We ran PBEsol on P substituting for Si (site 4 of 4) in TiSi4C5 (Cm) (1 in 12) and found that its energy of substitution is 0.89 eV.